DFT results

| compound | space group | case | functional | substitution energy [eV] |
|---|---|---|---|---|
| trigonal ordered CdS<sub>0.5</sub>Se<sub>0.5</sub> | P3m1, No. 156 | In<sub>Cd</sub> defect (next to 3 S and 1 Se), substitution level 1/18 | PBE | 0.66 |